Compound & Space group & experiment & Functional & Bulk modulus B [GPa] \\
\hline
monoclinic CsRbAg$_{6}$Te$_{3}$S & Cm & - & MACE-MPA-0 (machine-learned potential) & 11 \\
triclinic ZnCd$_{3}$Ge$_{4}$N$_{8}$ & P1 & - & SevenNet-0 (machine-learned potential) & 143 \\
monoclinic Zr$_{6}$CN$_{4}$O & C2 & - & r²SCAN & 239 \\
monoclinic TaNi$_{5}$ & P2/m & - & GGA-PBEsol & 237 \\
orthorhombic VCr$_{2}$Pt$_{8}$ & Immm & - & MACE-MPA-0 (machine-learned potential) & 184 \\
rhombohedral vanadium aluminum carbide & R3m & V2AlC (MAX 211): bulk modulus 201 GPa (anvil cell compression) & GGA-PBEsol & 181 \\
tetragonal Pt$_{3}$Ni$_{2}$Au & P4/mmm & - & MACE-MPA-0 (machine-learned potential) & 207 \\
orthorhombic Zr$_{2}$TiNi$_{4}$Si$_{4}$ & Imm2 & - & PET-OMat-S (machine-learned potential) & 165 \\
cubic strontium nitride hydride & Fd-3m & - & r²SCAN & 47 \\
orthorhombic Cd$_{2}$Hg$_{3}$S$_{3}$Se$_{2}$ & Imm2 & - & Stillinger-Weber (force field) & 60 \\
trigonal NiCuAl$_{4}$ & P-3m1 & - & MACE-MPA-0 (machine-learned potential) & 98 \\
InGa3N2As2 & P3m1 & - & r²SCAN & 91 \\